With LDA, we obtain for SrGeN₂ (space group P2₁/c, no. 14) a computed widest gap near the Fermi level of 2.618 eV and a computed gap between filled and empty levels of 2.618 eV.
Calculations on a neutral gallium monovacancy (V_Ga) (site 8 of 8) in Ga₈Te₃Se₃S₂ (space group Cm, no. 8) (periodic cell with 32 atoms) with r2SCAN+D3(BJ) yield a computed widest gap near the Fermi level of 0.820 eV and a computed gap between filled and empty levels of 0.000 eV.
With HSE06, we obtain for a neutral gallium-on-indium antisite (Ga_In) (site 1 of 3) in Ga₂In₅As₇ (space group I4̄m2, no. 119) (periodic cell with 28 atoms) a computed widest gap near the Fermi level of 0.467 eV and a computed gap between filled and empty levels of 0.467 eV.
With HSE06, we obtain for a neutral arsenic-on-aluminum antisite (As_Al) (next to 1 As and 3 P) in Al₄In₄P₃As₅ (space group Cm, no. 8) (periodic cell with 32 atoms) a computed widest gap near the Fermi level of 0.692 eV and a computed gap between filled and empty levels of 0.692 eV.
Calculations on antimony-site arsenic (As_Sb) (next to 4 Ga) in GaInPSb (space group P4̄m2, no. 115) (on 1 of 8 sublattice sites) with HSE06 yield a computed widest gap near the Fermi level of 0.465 eV and a computed gap between filled and empty levels of 0.465 eV.
With r2SCAN+rVV10, we obtain for a neutral gallium-on-indium antisite (Ga_In) (site 5 of 5) in GaIn₅P₃As₃ (space group Pm, no. 6) (periodic cell with 24 atoms) a computed widest gap near the Fermi level of 0.348 eV and a computed gap between filled and empty levels of 0.348 eV.
With rev-vdW-DF2, we obtain for calcium metagermanate perovskite (space group Pnma, no. 62) a computed widest gap near the Fermi level of 2.387 eV and a computed gap between filled and empty levels of 2.387 eV.
Calculations on ZnCd₅Se₅Te (space group P1, no. 1) with r2SCAN yield a computed widest gap near the Fermi level of 1.090 eV and a computed gap between filled and empty levels of 1.090 eV.
Calculations on Al₂Ga₂P₃Sb (space group Pm, no. 6) with HSE06 yield a computed widest gap near the Fermi level of 1.140 eV and a computed gap between filled and empty levels of 1.140 eV.
With r2SCAN, we obtain for Se substituting for Sb in Ga7As5Sb2 (space group Imm2) (1 in 4) a computed widest gap near the Fermi level of 0.336 eV and a computed gap between filled and empty levels of 0.000 eV.
With HSE06, we obtain for Zn₂HgSeTe₂ (space group P1, no. 1) a computed widest gap near the Fermi level of 0.760 eV and a computed gap between filled and empty levels of 0.760 eV.
Calculations on Bi₂Se₃O₁₀ (space group C2/c, no. 15) with HSE06 yield a computed widest gap near the Fermi level of 4.878 eV and a computed gap between filled and empty levels of 4.878 eV.